DFT results

* orthorhombic AcScO3 (Imma), Zr_Ac, 1/8 substitution: DFT-LDA (remark: doubtful: it includes the strain energy of another functional's geometry) ΔE_sub 3.42 eV
* PtSi, slab cut parallel to the (101) plane, roughly 8 Å in thickness, outermost Pt sites occupied by Co: r2SCAN meta-GGA work function Φ 4.22 eV